Ge, titanium interstitial defect, at the measured lattice, charge +2, spin 1, about C3v symmetry, nucleus: Ge with 4 Ge at 2.43 to 2.52 Å and 1 Ti at 2.61 Å, 2.61 Å from the atom with the most spin / DFT-HSE06 (remark: the isotropic part lacks core polarization) / a_iso(⁷³Ge) 1.66 MHz / anisotropic ⁷³Ge hyperfine coupling constant b (A∥ = a + 2b) 0.40 MHz